We ran ωB97M-V//ωB97X-D3(BJ) on the process e⁻ + TeH(SH) → TeH⁻ + SH (DEA, gas phase) (remark: not checked against measurements) and found that its thermochemical threshold energy at 0 K is 0.11 eV.
We ran ωB97M-V//ωB97X-D3(BJ) on the gas-phase ion-pair formation e⁻ + TaMeCl → TaCl⁺ + CH3⁻ + e⁻ (remark: not checked against measurements; a ground state's spin is unsure) and found that its thermochemical threshold energy at 0 K is 10.43 eV.
We ran ωB97M-V//ωB97X-D3(BJ) on the gas-phase EI fragmentation AsFBr₂ + e⁻ → [AsBr₂]⁺ + F + 2e⁻ (remark: not checked against measurements) and found that its thermochemical threshold energy at 0 K is 12.83 eV.
When the gas-phase dissociative electron attachment e⁻ + SiH3(NEt2) → SiH2(NEt2)⁻ + H is calculated with r2SCAN-D4//ωB97X-D3(BJ) (remark: not checked against measurements), the thermochemical threshold energy at 0 K is 2.59 eV.
When the gas-phase dissociative ionization e⁻ + AlCl2(OMe) → AlCl(OMe)⁺ + Cl + 2 e⁻ is calculated with r2SCAN-D4//ωB97X-D3(BJ) (remark: not checked against measurements), the thermochemical threshold energy at 0 K is 12.40 eV.
We ran ωB97M-V//ωB97X-D3(BJ) on the gas-phase ion-pair formation e⁻ + InMe2(PH3) → InMe2⁻ + PH3⁺ + e⁻ (remark: not checked against measurements) and found that its thermochemical threshold energy at 0 K is 8.82 eV.
When dissociative electron capture by Ni(OH) in the gas phase to form Ni⁻ and OH is calculated with ωB97M-V//ωB97X-D3(BJ) (remark: not checked against measurements; the double hybrid and the other functionals disagree), the thermochemical threshold energy at 0 K is 2.38 eV.
We ran B2GP-PLYP-D3(BJ)//ωB97X-D3(BJ) on the process BiCl(g) + e⁻ → Bi⁺(g) + Cl(g) + 2e⁻ (remark: not checked against measurements; an atom's spin-orbit lowering may be too small) and found that its thermochemical threshold energy at 0 K is 10.29 eV.
We ran PBE0-D3(BJ)//ωB97X-D3(BJ) on the gas-phase ion-pair formation e⁻ + Ti(iPr)Cl3 → Ti(iPr)Cl2⁺ + Cl⁻ + e⁻ (remark: not checked against measurements) and found that its thermochemical threshold energy at 0 K is 8.11 eV.
When the gas-phase dissociative electron attachment e⁻ + NbMe → Nb + CH3⁻ is calculated with r2SCAN-D4//ωB97X-D3(BJ) (remark: not checked against measurements), the thermochemical threshold energy at 0 K is 2.50 eV.
We ran B2GP-PLYP-D3(BJ)//ωB97X-D3(BJ) on dissociative electron attachment to gas-phase WF₃Cl₂ yielding Cl⁻ and WF₃Cl (remark: not checked against measurements; a ground state's spin is unsure) and found that its thermochemical threshold energy at 0 K is -0.09 eV.
We ran r2SCAN-D4//ωB97X-D3(BJ) on the gas-phase dissociative electron attachment e⁻ + Ir(acac)(C4H6) → Ir(C4H6)⁻ + acac (acac: acetylacetonato, ligand: butadiene) (remark: not checked against measurements) and found that its thermochemical threshold energy at 0 K is 4.09 eV.
When the electron-induced fragmentation of a free Si(CF₃) molecule into a singly charged silicon cation, neutral CF₃ and 2 outgoing electrons is calculated with CCSD(T)//ωB97X-D3(BJ) (remark: not checked against measurements), the thermochemical threshold energy at 0 K is 10.94 eV.
We ran PBE0-D3(BJ)//ωB97X-D3(BJ) on the gas-phase ion-pair process e⁻ + GeF(OH)₃ → GeF(OH)₂⁺ + OH⁻ + e⁻ (remark: not checked against measurements) and found that its thermochemical threshold energy at 0 K is 11.13 eV.
We ran B2GP-PLYP-D3(BJ)//ωB97X-D3(BJ) on the gas-phase dissociative ionization e⁻ + MnBr(CO)4 → Mn(CO)4 + Br⁺ + 2 e⁻ (remark: not checked against measurements; a ground state's spin is unsure; spin-contaminated) and found that its thermochemical threshold energy at 0 K is 15.16 eV.
We ran CCSD(T)//ωB97X-D3(BJ) on the gas-phase dissociative electron attachment e⁻ + BBr3(NCMe) → BBr2(NCMe)⁻ + Br (NCMe: acetonitrile) (remark: not checked against measurements) and found that its thermochemical threshold energy at 0 K is 1.23 eV.
When the gas-phase ion-pair formation e⁻ + Ta(CH2Ph)Cl4 → Ta(CH2Ph)Cl3⁺ + Cl⁻ + e⁻ is calculated with ωB97M-V//ωB97X-D3(BJ) (remark: not checked against measurements), the thermochemical threshold energy at 0 K is 6.51 eV.
When gas-phase SH⁺ formation via e⁻ + Nb(SH)₃ → Nb(SH)₂ + SH⁺ + 2e⁻ is calculated with r2SCAN-D4//ωB97X-D3(BJ) (remark: not checked against measurements; the neutral has a lower form), the thermochemical threshold energy at 0 K is 13.95 eV.
When the gas-phase dissociative ionization e⁻ + SiMeI → SiMe + I⁺ + 2 e⁻ is calculated with ωB97M-V//ωB97X-D3(BJ) (remark: not checked against measurements), the thermochemical threshold energy at 0 K is 13.39 eV.
When the gas-phase dissociative electron attachment e⁻ + SiF2(SMe) → SiF(SMe) + F⁻ is calculated with B2GP-PLYP-D3(BJ)//ωB97X-D3(BJ) (remark: not checked against measurements), the thermochemical threshold energy at 0 K is 1.28 eV.
We ran PBE0-D3(BJ)//ωB97X-D3(BJ) on the gas-phase dissociative ionization e⁻ + TeH(NMe2) → Te(NMe2)⁺ + H + 2 e⁻ (remark: not checked against measurements) and found that its thermochemical threshold energy at 0 K is 9.91 eV.
We ran r2SCAN-D4//ωB97X-D3(BJ) on the gas-phase ion-pair formation e⁻ + NiCpF → NiCp⁺ + F⁻ + e⁻ (remark: not checked against measurements) and found that its thermochemical threshold energy at 0 K is 8.85 eV.
When dissociative electron attachment to gas-phase RuI₂ yielding I⁻ and RuI is calculated with PBE0-D3(BJ)//ωB97X-D3(BJ) (remark: not checked against measurements), the thermochemical threshold energy at 0 K is -0.13 eV.
We ran r2SCAN-D4//ωB97X-D3(BJ) on the gas-phase dissociative electron attachment e⁻ + MoCpCl2 → MoCpCl⁻ + Cl (remark: not checked against measurements) and found that its thermochemical threshold energy at 0 K is 3.29 eV.
When the gas-phase ion-pair formation e⁻ + MeCpH → C6H7⁺ (SMILES [CH2]C1=CC=CC1) + H⁻ + e⁻ (parent molecule: 1-methylcyclopentadiene) is calculated with B2GP-PLYP-D3(BJ)//ωB97X-D3(BJ) (remark: not checked against measurements), the thermochemical threshold energy at 0 K is 9.73 eV.
We ran ωB97M-V//ωB97X-D3(BJ) on the gas-phase dissociative electron attachment e⁻ + ZnMeI → ZnMe⁻ + I (remark: not checked against measurements) and found that its thermochemical threshold energy at 0 K is 2.61 eV.
When the gas-phase ion-pair formation e⁻ + AlMe2I → AlMeI⁺ + CH3⁻ + e⁻ is calculated with r2SCAN-D4//ωB97X-D3(BJ) (remark: not checked against measurements), the thermochemical threshold energy at 0 K is 10.14 eV.
We ran r2SCAN-D4//ωB97X-D3(BJ) on the gas-phase electron-impact dissociative ionization e + CF₃CF=CH₂ → CH₂CFCF₂⁺ + F + 2e (parent molecule: 2,3,3,3-tetrafluoropropene) and found that its thermochemical threshold energy at 0 K is 12.90 eV.
We ran B2GP-PLYP-D3(BJ)//ωB97X-D3(BJ) on the gas-phase ion-pair formation e⁻ + RuCl(CO)4 → RuCl(CO)3⁻ + CO⁺ + e⁻ (remark: not checked against measurements) and found that its thermochemical threshold energy at 0 K is 11.97 eV.
We ran r2SCAN-D4//ωB97X-D3(BJ) on the gas-phase dissociative ionization e⁻ + CuO → Cu⁺ + O + 2 e⁻ (remark: not checked against measurements) and found that its thermochemical threshold energy at 0 K is 11.43 eV.
When the gas-phase dissociative electron attachment e⁻ + HfCp2Me → HfCp2 + CH3⁻ is calculated with PBE0-D3(BJ)//ωB97X-D3(BJ) (remark: not checked against measurements; a ground state's spin is unsure), the thermochemical threshold energy at 0 K is 3.17 eV.
We ran B2GP-PLYP-D3(BJ)//ωB97X-D3(BJ) on the gas-phase EI fragmentation As(O)H + e⁻ → [AsO]⁺ + H + 2e⁻ (remark: not checked against measurements) and found that its thermochemical threshold energy at 0 K is 10.64 eV.